formula & symmetry & system & theory & remark & substitution energy E_sub [eV] \\
\hline
VMo2CrN4 & P-6m2 & Ti substituting for Mo, 1 in 8 & PBEsol & - & -2.24 \\
potassium cadmium trichloride & Imma, #74 & O_{Cl} defect (4-fold site), substituted fraction x = 1/18 & LDA & doubtful: it includes the strain energy of another functional's geometry & 2.26 \\
CaMnF6 & P312, #149 & Sr_{Ca} defect, substituted fraction x = 1/6 & r²SCAN+rVV10 & - & -0.01 \\
TiNbCo5Al & P4/mmm & V substituting for Ti, 1 in 4 & MACE-MPA-0 (machine-learned potential) & - & 0.71 \\
strontium tellurite & P21/c, #14 & P_{O} defect (site 3 of 3), substituted fraction x = 1/24 & r²SCAN+rVV10 & - & 5.33 \\
RhPtGa4 & P4/mmm, #123 & Pb_{Ga} defect, substituted fraction x = 1/16 & OFR2 & - & 1.17 \\
TiRhAs & P31m, #157 & Mn_{Ti} defect, substituted fraction x = 1/9 & PBEsol & - & 2.02 \\
CdSn7O8 & P4mm & Sb substituting for Sn (site 1 of 7), 1 in 14 & r²SCAN+rVV10 & - & 1.19 \\
MgZn3S4 & P-43m, #215 & As_{S} defect, substituted fraction x = 1/16 & LAK & doubtful: it includes the strain energy of another functional's geometry & 3.12 \\
Y3AlC3 & Pmma, #51 & Ga_{Al} defect, substituted fraction x = 1/4 & HSE06 & - & -0.09 \\
A15 V3Sb & Pm-3n & Ge substituting for Sb, 1 in 8 & r²SCAN+SOC & doubtful: it includes the strain energy of another functional's geometry & -0.38 \\
SrB2F8 & C2/m, #12 & Al_{B} defect, substituted fraction x = 1/8 & PBEsol & - & -1.67 \\